Formula & Symmetry & System & Functional & Lowest E$_f$(In_Sn + Sn_In) [eV] \\
\hline
tetragonal In$_2$SnTe & I-42d & elements: In and Sn & r2SCAN+rVV10 & 0.78 \\